Within HSE06, O(N) (site 4 of 4) in TaNb2N3 in P-3m1 (substitution level 1/24) is found to have a substitutional energy of -0.76 eV. Within PBEsol, Al substituting for Ni (next to 4 Fe and 8 Ni) in FePtPdNi5 in P4/mmm (1 in 20) is found to have a substitutional energy of -1.42 eV.